Within RPBE + harmonic transition-state theory on rescaled rev-vdW-DF2 geometries and vibrations, oxygen in-diffusion at the stepped Ir(211) surface (O coverage 5.5 nm⁻² (4 per cell), least strongly bound atom, lowest-energy subsurface site at depth ≤ 2.15 Å → lowest-energy site at depth 2.15–4.3 Å, others stay on the surface) (remark: not checked against measurements) is found to have a common logarithm of the first-order rate constant (s⁻¹) at 200 °C of -20.5, a common logarithm of the first-order rate constant (s⁻¹) at 300 °C of -14.6 and a common logarithm of the first-order rate constant (s⁻¹) at 400 °C of -10.5.